Computed values

Formula; Space group; System; Theory; Remark; Result
WMo2Pt; P4/mmm; -; AM05; -; "DOS within ~0.2 eV of EF 0.807 states/eV per atom; mean magnitude of the group velocity on the Fermi surface 6.029 10⁵ m/s"
CoN; F-43m, cubic; uniaxial [110] strain of -1.5%; PBEsol+DMFT; -; "maximum PM-phase persistent d-shell moment 0.279 Bohr magnetons; highest instantaneous on-site magnetic moment of the d electrons 1.640 Bohr magnetons; effective mass enhancement 1.452"
Zr2NiSi; P21/m, monoclinic; -; GGA-PBEsol; -; formation energy -0.75 eV atom⁻¹
PtGeSi; P-62m, hexagonal; -; GGA-PBEsol; -; formation energy -0.19 eV atom⁻¹
Ta3Ru; P4/mmm, tetragonal; -; HSE06; -; formation energy -0.40 eV atom⁻¹
CaSnN2; I-42d, tetragonal; -; r²SCAN; -; atomic volume 15.8 Å³/atom
HgO2; Pa-3, cubic; -; r²SCAN; without LO-TO splitting; highest-frequency Γ mode without LO–TO splitting 810 cm-1
Ti6CuSn2; P-62m; -; GGA-PBEsol; without LO-TO splitting; highest-frequency Γ mode without LO–TO splitting 274 cm-1